Computed values

| Compound | Space group | Case | Theory | Remark | Result |
|---|---|---|---|---|---|
| ZB indium monophosphide | - | Hᵢ–Hᵢ, charge 0, atom: P with 4 In at 2.55 to 2.58 Å, 3.0 Å from the defect | r2SCAN ΔSCF | such values missed their lab check, which had only other elements; one k-point can split like atoms by about 0.3 eV | P 2p core-level shift relative to the perfect crystal -0.05 eV; P 2p BE shift due to initial-state effects, relative to the perfect lattice -0.04 eV; final-state contribution to the P 2p core-level shift relative to the perfect crystal -0.01 eV |
| alpha-quartz silicon(IV) oxide | P3₂21 | P_Si–F_O, charge -2, atom: P with 2 O at 1.67 Å and 1 Si at 2.44 Å, part of the defect | PBEsol ΔSCF on r2SCAN geometries | such values missed their lab check, which had only other elements | P 2p core-level shift with respect to P_Si in the +1 charge state -6.93 eV |
| 4H-carborundum | P6₃mc | P_Si–P_C, 4H polytype, charge 0, on the C site with 4 Si at 1.88 to 1.90 Å and the Si site with 4 C at 1.88 to 1.89 Å, atom: P with 3 C at 1.81 to 1.82 Å, 1 P at 2.40 Å and 3 Si at 2.54 to 2.55 Å, part of the defect | PBEsol ΔSCF on r2SCAN geometries | such values missed their lab check, which had only other elements | P 2p core-level shift with respect to P_Si in the +1 charge state -1.88 eV |
| wurtzite gallium mononitride | - | P_N–As_N, charge +2, atom: P with 4 Ga at 2.26 to 2.48 Å and 1 As at 2.46 Å, part of the defect | HSE06 ΔSCF on r2SCAN geometries | such values missed their lab check, which had only other elements | P 2p core-level shift with respect to P_Ga in the +2 charge state -4.14 eV |
| beta-trisilicon tetranitride | P6₃/m | P_Si–P_Si, charge -2, atom: P with 2 N at 1.79 to 1.80 Å and 1 Si at 2.23 Å, part of the defect | PBEsol ΔSCF on r2SCAN geometries | such values missed their lab check, which had only other elements | P 2p core-level shift with respect to P_Si in the +1 charge state -6.17 eV |